| Compound | Symmetry | System | Functional | Result |
|---|---|---|---|---|
| monoclinic Mg5CdS6 | C2/m | - | a thermal average over PBEsol's bands (fitted to HSE06's) | conductivity effective mass of holes from the HSE06 band structure 0.638 m_0 |
| Zn2GaTaN4 | I-4 | carriers: electrons | PBEsol, with HSE06's band energies | acoustic phonon contribution to electron resistivity (to the nearest 5%) 5 %; DOS effective mass m*d of electrons with HSE06 band energies 0.61 m_0 |
| Er10Pb4C3 | I4/mmm | - | r2SCAN | principal plasma energy ratio ħω_p,mid/ħω_p,max 1; flat-surface absorptance averaged over the solar spectrum 54 %; luminous transmittance in daylight (200 nm film) 0.00 %; −Re(ε)/Im(ε) at a wavelength of 555 nm 0.00; optical reflectance for 555 nm light 47 %; reflectance contrast between polarisations at 555 nm 2 points |
| orthorhombic NaSiB6 | Cmce | - | r2SCAN+rVV10 | calculated band gap Eg 2.31 eV |